DFT results

MgCdCl₄ in C2/m
functional: r2SCAN+rVV10 shifted to the HSE06 gap
RI (long-wavelength limit): 1.78
ε∞: 3.16
n at 589 nm: 1.80
optical anisotropy Δn in the long-wavelength limit: 0.044
double refraction for 589 nm light: 0.047
constringence: 43

CuMgRhO₄ in Imma
functional: DFT-r2SCAN
magnetization M: 0.29 Bohr magnetons per atom

Zr₃Mn₂Ga in P4/mmm
functional: DFT-r2SCAN
average Zr Bader charge: 0.83 e
average Mn Bader charge: -0.69 e
average Ga Bader charge: -1.12 e

LaHfIn6 in P4/mmm
functional: DFT-r2SCAN
C_abs/V of a small sphere in water (400–700 nm): 14 μm²/μm³
C_abs/V of a small sphere in water (700–1350 nm): 4.2 μm²/μm³